crystal, symmetry, system, method, result, experimental value
rock salt strontium oxide, -, +1.5% biaxial strain in the (001) plane, GGA-PBEsol, ρ 5.007 g/cm^3; mean nearest-neighbour (NN) spacing 2.542 angstrom; shortest O–X distance (X in the first shell) 2.542 angstrom; longest O–neighbour distance in the first coordination sphere 2.600 angstrom; relative change in the (001) interplanar spacing -0.765 %, "unstrained SrO (rock-salt, Fm-3m): density = 5.1 g/cm³"
cubic cadmium selenide, Fm-3m, -, r²SCAN, ρ 6.880 g/cm^3; mean nearest-neighbour (NN) spacing 2.848 angstrom; lattice constant a 5.696 angstrom; Se-site bond length averaged over the 6 nearest neighbours 2.848 angstrom, "CdSe (hexagonal, class 6mm, P63mc): density = 5.68 g/cm³"
B1 zinc oxide, -, -, GGA-PBEsol, ρ 6.923 g/cm^3; mean nearest-neighbour (NN) spacing 2.137 angstrom; lattice constant a 4.274 angstrom; shortest interatomic distance involving Zn 2.137 angstrom, "density = 6.91 g/cm³ (rock salt), a = 4.28 Å (rock salt, high-pressure allotrope)"
cubic K2CaMgF6, Fm-3m, -, r²SCAN, ρ 2.903 g/cm^3; mean nearest-neighbour (NN) spacing 2.194 angstrom; lattice constant a 8.373 angstrom; average distance d_avg from Mg to the 6 nearest atoms 1.971 angstrom; average distance d_avg from Ca to the 6 nearest atoms 2.215 angstrom, -
NaCl-type scandium antimonide, -, -, GGA-PBEsol, ρ 5.651 g/cm^3; mean nearest-neighbour (NN) spacing 2.904 angstrom; lattice constant a 5.808 angstrom; Sc-site bond length averaged over the 6 nearest neighbours 2.904 angstrom, a = 5.86 Å (rock-salt)
L12 Pt3In, Pm-3m, -0.5% biaxial strain in the (001) plane, GGA-PBEsol, ρ 18.33 g/cm^3; mean nearest-neighbour (NN) spacing 2.809 angstrom; shortest In–X distance (X in the first shell) 2.809 angstrom; longest In–neighbour distance in the first coordination sphere 2.825 angstrom; relative change in the (001) interplanar spacing 0.612 %, "unstrained Pt3In (yixunite, Pm-3m): density = 18.33 g/cm³"
cubic HfNiGe, F-43m, -, GGA-PBEsol, ρ 10.64 g/cm^3; mean nearest-neighbour (NN) spacing 2.504 angstrom; lattice constant a 5.783 angstrom; Hf-site bond length averaged over the 4 nearest neighbours 2.504 angstrom, -
zircon-type ZrSiO4, -, -, GGA-PBEsol, ρ 4.644 g/cm^3; mean nearest-neighbour (NN) spacing 1.715 angstrom; lattice constant a 6.618 angstrom; c-axis lattice parameter 5.986 angstrom; average distance d_avg from Zr to the 8 nearest atoms 2.197 angstrom, "density = 4.56 g/cm³ (zircon, theoretical density), a = 6.58, c = 5.93 Å (zircon)"